First-principles data

Within MS2, zinc-blende GaP (8 GPa) is found to have a reciprocal of the direction-averaged inverse hole effective mass of 0.248 m₀. In the lab, GaP (cubic, F-43m) at ambient pressure shows a hole mass of 0.6 m_e.
zinc-blende AlAs in F-43m (at 1 GPa) was studied in rVV10, where its reciprocal of the direction-averaged inverse hole effective mass equals 0.216 m₀.
Within RPBE, 3C-SiC in F-43m, cubic (+3% equibiaxial strain in (110)) is found to have a reciprocal of the direction-averaged inverse hole effective mass of 0.487 m₀, an E_strain of 29.87 meV/atom and an average in-plane stress (σ_xx + σ_yy)/2 (tensile > 0) of 14.33 GPa. Experiment gives unstrained SiC (3C, F-43m) a hole mass of 0.45 m_e.
NaN3 in R-3m, rhombohedral was studied in mBJ, where its reciprocal of the direction-averaged inverse hole effective mass equals 2.954 m₀.
Within DFT-PBE, wurtzite ZnO (7.5 GPa) is found to have a reciprocal of the direction-averaged inverse hole effective mass of 0.503 m₀. As measured, ZnO (P63mc) at ambient pressure has a hole mass of 0.59 m_e (overall value).
Within PW91, wurtzite MgTe in P63mc is found to have a reciprocal of the direction-averaged inverse hole effective mass of 0.460 m₀.
Within DFT-PBEsol, tetragonal rutile SnO2 (+1.5% equibiaxial strain in (001)) is found to have a reciprocal of the direction-averaged inverse hole effective mass of 1.430 m₀, a VRH shear modulus G of 86.19 GPa, a Young's modulus (Voigt–Reuss–Hill average) of 221.4 GPa, a c11 of 207.4 GPa and a c12 of 134.3 GPa. When unstrained SnO2 (P42/mnm) is measured, the shear modulus is 101.7 GPa and the Young's modulus is 263 GPa (298 K). When unstrained SnO2 (cassiterite (rutile structure), P42/mnm) is measured, the C11 is 261.7 GPa (298 K) and the C12 is 177.2 GPa (298 K).
Within DFT-PBEsol, O3-RhNaO2 in R-3m, rhombohedral (remark: doubtful) is found to have a reciprocal of the direction-averaged inverse hole effective mass of 4.712 m₀.